DFT results

r2SCAN ΔSCF on r2SCAN+rVV10 geometries run on α-cristobalite SiO2(101) surface with 4.9 single silanol groups per nm², Cl atom (in Cl4HMoO; bonded to Mo; one of 4 alike) of the adsorbed product of the step O-H* + MoOCl4 → O-MoCl4(OH)*, coverage = 0.61/nm2 (remark: not checked against measurements; the product may have lower forms) finished: Cl 2p3/2 binding energy shift relative to Cl bonded to Mo in gas-phase MoOCl4 = -1.26 eV, initial-state term of ΔEB(Cl 2p3/2) relative to Cl attached to Mo in MoOCl4 gas = -0.44 eV, final-state contribution to the Cl 2p3/2 core-level shift relative to Cl bonded to Mo in gas-phase MoOCl4 = -0.82 eV
PBEsol ΔSCF on r2SCAN+rVV10 geometries run on pristine Mo(110), Cl atom (bonded to 3 Mo of the surface; one of 3 alike) of reacted PCl3 (split into P (on Mo) and 3 × Cl (on Mo)), coverage = 0.89/nm2 (remark: not checked against measurements; other products may be lower) finished: Cl 2p3/2 BE shift (after adding the work function of the surface without adsorbates, reference: Cl attached to P in PCl3 vapor) = -2.24 eV
PBEsol ΔSCF on r2SCAN+rVV10 geometries run on (0001) face of ruthenium with 25% of its hcp hollows filled by oxygen in a 2×2 superstructure, Cl atom (bonded to Si, and to Ru of the surface) of intact adsorbed SiCl2, coverage = 0.99/nm2 (remark: not checked against measurements; a bond of the surface opens) finished: Cl 2p3/2 BE shift (after adding the work function of the surface without adsorbates, reference: Cl attached to Si in SiCl2 vapor) = -2.04 eV